Within DFT-r2SCAN, Al5Cu2Ag2Rh in Cm is found to have a ⟨d_NN⟩ (Rh site, 11-fold coordination) of 2.655 Å.